Computed values

At the HSE level, Al substituting for Hg (site 2 of 2) in CuHgSeBr in Pmma (1 in 8) (remark: doubtful: it includes the strain energy of another functional's geometry) shows a substitution energy of -0.1 eV. At the HSE level, a substitutional Ni impurity at the Nb site (Ni_{Nb}) in Nb₂O₅ (niobium(V) oxide) in #2 (on 1 of 8 sublattice sites) (remark: doubtful: it includes the strain energy of another functional's geometry) shows a substitution energy of 10.6 eV. According to HSE, a substitutional Cu impurity at the Pd site (Cu_{Pd}) (site 2 of 3) in Zr₃Pd₄ in #148 (on 1 of 16 sublattice sites) has a substitution energy of 1.3 eV. At the BLYP level, a substitutional Ga impurity at the Al site (Ga_{Al}) in In₂Al in #15 (on 1 of 8 sublattice sites) (remark: doubtful: it includes the strain energy of another functional's geometry) shows a substitution energy of 0.0 eV. According to HSE, a substitutional Sn impurity at the As site (Sn_{As}) (next to 4 In) in ordered In₀.₇₅Al₀.₂₅As₀.₅Sb₀.₅ in #25 (on 1 of 8 sublattice sites) (remark: doubtful: it includes the strain energy of another functional's geometry) has a substitution energy of 1.6 eV. At the MS-B86bl level, a substitutional Ta impurity at the vanadium site (Ta_{V}) in NaVO₂F₂ in #4 (on 1 of 4 sublattice sites) (remark: doubtful: it includes the strain energy of another functional's geometry) shows a substitution energy of -1.8 eV. At the GGA-PBEsol level, a substitutional W impurity at the Hf site (W_{Hf}) (next to 2 C and 1 N) in Hf₄CN in #65 (on 1 of 16 sublattice sites) shows a substitution energy of 0.9 eV. According to MACE-MPA-0 (machine-learned potential), a substitutional Pd impurity at the Ti site (Pd_{Ti}) in beta-Ti₃Au (on 1 of 24 sublattice sites) has a substitution energy of -0.3 eV.